Calculated properties

rev-vdW-DF2 gives trigonal ZrPt₂Se₆ (#164) a V/N of 23 Å³ per atom.